1. (110)-oriented B1 ZrN surface, thickness t = 9.6 Å: DFT (PBEsol) electronic DOS in a window of about ±0.2 eV centered on the Fermi energy 0.345 states/eV per atom
2. TiSi$_{2}$, (001) thin film, roughly 9 Å in thickness, outermost Ti sites occupied by Ta: DFT (PBEsol) electronic DOS in a window of about ±0.2 eV centered on the Fermi energy 0.692 states/eV per atom
3. (0001)-oriented hexagonal Ni$_{3}$Sn surface, thickness t = 6.4 Å: DFT (PBE) (remark: doubtful) electronic DOS in a window of about ±0.2 eV centered on the Fermi energy 1.119 states/eV per atom
4. dhcp Ag: DFT (r2SCAN) electronic DOS in a window of about ±0.2 eV centered on the Fermi energy 0.261 states/eV per atom, mean Fermi speed 14.40 10⁵ m/s
5. MoSi2-type Ti2Pd in I4/mmm, (100) surface, 6.2 Å film: AM05 electronic DOS in a window of about ±0.2 eV centered on the Fermi energy 1.161 states/eV per atom
6. (100)-oriented IrNiSi$_{2}$ surface in Pmn2$_{1}$, thickness t = 7.0 Å: DFT (r2SCAN) electronic DOS in a window of about ±0.2 eV centered on the Fermi energy 0.465 states/eV per atom
7. (11-20)-oriented VN surface in P6$_{3}$mc, thickness t = 7.4 Å: BLYP electronic DOS in a window of about ±0.2 eV centered on the Fermi energy 0.869 states/eV per atom
8. Al2NP in R-3m, (11-20) surface, 4.7 Å film: DFT (PBEsol) electronic DOS in a window of about ±0.2 eV centered on the Fermi energy 0.299 states/eV per atom
9. (001)-oriented β-Co surface, thickness t = 15.6 Å: DFT (PBEsol) electronic DOS in a window of about ±0.2 eV centered on the Fermi energy 1.163 states/eV per atom, spin polarization near the Fermi level -74.42 %, largest local magnetic moment (spin contribution) 1.809 μ_B
10. (11-20)-oriented Ti$_{2}$PBr surface in P-6m2, thickness t = 8.4 Å: DFT (PBE) electronic DOS in a window of about ±0.2 eV centered on the Fermi energy 0.866 states/eV per atom
11. (010)-oriented CoPtSi$_{2}$ surface in Pmc2$_{1}$, thickness t = 5.9 Å: DFT (PBE) electronic DOS in a window of about ±0.2 eV centered on the Fermi energy 0.466 states/eV per atom
12. (001)-oriented PdSeS surface in P2$_{1}$/c, thickness t = 8.7 Å: DFT (PBEsol) electronic DOS in a window of about ±0.2 eV centered on the Fermi energy 0.305 states/eV per atom
13. Ti2C in R-3m, (11-20) surface, 6.1 Å film: DFT (PBE) electronic DOS in a window of about ±0.2 eV centered on the Fermi energy 1.229 states/eV per atom
14. (100)-oriented TaWMo surface in I4mm, thickness t = 9.5 Å: r2SCAN+rVV10 electronic DOS in a window of about ±0.2 eV centered on the Fermi energy 0.868 states/eV per atom
15. WTiO4 in I-4m2, (100) surface, 5.8 Å film: DFT (r2SCAN) electronic DOS in a window of about ±0.2 eV centered on the Fermi energy 0.293 states/eV per atom
16. (11-20)-oriented LiCdO$_{2}$ surface in R-3m, thickness t = 9.6 Å: DFT (PBEsol) (remark: doubtful) electronic DOS in a window of about ±0.2 eV centered on the Fermi energy 0.879 states/eV per atom
17. TiH2, (111) film, about 10 Å thick, with Br for the outermost H: MS2 electronic DOS in a window of about ±0.2 eV centered on the Fermi energy 0.410 states/eV per atom
18. (010)-oriented TiTaO$_{4}$ surface in Cmmm, thickness t = 6.7 Å: r2SCAN+rVV10 electronic DOS in a window of about ±0.2 eV centered on the Fermi energy 0.212 states/eV per atom, spin polarization near the Fermi level 90.52 %, largest local magnetic moment (spin contribution) 0.801 μ_B
19. MoC, (11-20) film, about 7 Å thick, with Ge for the outermost C: DFT (PBE) electronic DOS in a window of about ±0.2 eV centered on the Fermi energy 0.636 states/eV per atom
20. TiNbCN in R3m: vdW-DF-C09 electronic DOS in a window of about ±0.2 eV centered on the Fermi energy 0.348 states/eV per atom
21. tetragonal WSi2 in I4/mmm, (001) surface, 3.9 Å film: revPBE electronic DOS in a window of about ±0.2 eV centered on the Fermi energy 1.033 states/eV per atom
22. (110)-oriented LiSn surface in P2/m, thickness t = 5.4 Å: DFT (LDA) (remark: doubtful) electronic DOS in a window of about ±0.2 eV centered on the Fermi energy 0.391 states/eV per atom
23. Au, (111) thin film, roughly 7 Å in thickness, outermost Au sites occupied by Ni: RPBE electronic DOS in a window of about ±0.2 eV centered on the Fermi energy 2.247 states/eV per atom, spin polarization near the Fermi level -83.21 %, largest local magnetic moment (spin contribution) 0.774 μ_B
24. W2Cr5 in C2/m, (110) surface, 12.0 Å film: DFT (PBEsol) (remark: doubtful) electronic DOS in a window of about ±0.2 eV centered on the Fermi energy 0.925 states/eV per atom
25. Ti$_{5}$C$_{2}$N$_{3}$ in C2/m: DFT (PBEsol) electronic DOS in a window of about ±0.2 eV centered on the Fermi energy 0.347 states/eV per atom
26. (100)-oriented LaAgAl$_{3}$ surface in I4mm, thickness t = 8.7 Å: r2SCAN+SOC electronic DOS in a window of about ±0.2 eV centered on the Fermi energy 0.562 states/eV per atom
27. (001)-oriented CuNi$_{3}$Sn$_{2}$ surface in Immm, thickness t = 19.1 Å: DFT (PBE) electronic DOS in a window of about ±0.2 eV centered on the Fermi energy 0.667 states/eV per atom
28. (010)-oriented Ta$_{2}$CSe surface in Imm2, thickness t = 9.7 Å: LDA+SOC electronic DOS in a window of about ±0.2 eV centered on the Fermi energy 0.544 states/eV per atom
29. HfNi2Sb in P63/mmc, (10-10) surface, 7.2 Å film: DFT (r2SCAN) electronic DOS in a window of about ±0.2 eV centered on the Fermi energy 0.531 states/eV per atom
30. LaCu$_{2}$Ge$_{2}$ in I4/mmm: r2SCAN+D3(BJ) electronic DOS in a window of about ±0.2 eV centered on the Fermi energy 0.267 states/eV per atom
31. HfZrSi2, (100) film, about 11 Å thick (on the ordered crystal's own axes), with Sc for the outermost Zr: DFT (PBE) electronic DOS in a window of about ±0.2 eV centered on the Fermi energy 0.451 states/eV per atom
32. (10-10)-oriented NiAs-type VP surface in P6$_{3}$/mmc, thickness t = 13.6 Å: DFT (PBE) electronic DOS in a window of about ±0.2 eV centered on the Fermi energy 0.864 states/eV per atom